Calculated properties

interstitial H in amorphous In-Ga-Zn oxide (In:Ga:Zn = 1:2:1), 171-atom sample no. 8
functional: HSE06 (relaxed in HSE06) + transition-state theory with r2SCAN prefactors
remark: a learned potential made the glass; the activation energy is too high, to judge by measurements
log10 D (cm²/s) at 100 °C, E_F at the CBM, with trapping in charge state -1: -20.7
log10 D (cm²/s) at 200 °C, E_F at the CBM, with trapping in charge state -1: -16.5
log10 D (cm²/s) at 300 °C, E_F at the CBM, with trapping in charge state -1: -13.9
log10 D (cm²/s) at 400 °C, E_F at the CBM, with trapping in charge state -1: -12.0